Simulation summary

crystal & space group & method & average volume per atom [Å3/atom] \\
\hline
Zn$_{2}$SeTe & P3m1, No. 156 & PBE & 26.6 \\